| Crystal | Space group | System | Functional | Result |
|---|---|---|---|---|
| Au5 Pd4 | No. 12 | - | r²SCAN | formation energy from the elements -0.1 eV atom⁻¹ |
| Ba2 Bi2 K1 O7 | No. 139 | - | r²SCAN | atomic volume 17 Å³/atom |
| zinc-blende BePo | - | temperature: 600, bands: hse06, carriers: electrons, doping: 19 | strained cells' stresses (r2SCAN) | longitudinal elastic modulus (AMSET input) 97 GPa |
| ZrSnSe3 | R-3 | - | r2SCAN+rVV10 | ρ_calc 5.41 g cm⁻³; ΔE vs. competing phases 99 meV atom⁻¹; cohesive energy Ec 4.55 eV atom⁻¹ |